Calculated properties

optB88-vdW gives Nb1 S2 Se2 W1 (space group Cm) a heat of formation of -0.9 eV per atom.